Computed values

| crystal | symmetry | system | theory | remark | binding energy (positive for attraction) [eV] |
|---|---|---|---|---|---|
| copper | Fm3̄m | pair of substitutional titanium (replacing copper) and interstitial hydrogen atoms, supercell of 108 sites, pair distance 4.05 Å, 1 shared host neighbour, H with 6 neighbouring Cu | DFT (r2SCAN) | not checked against measurements | 0.028 |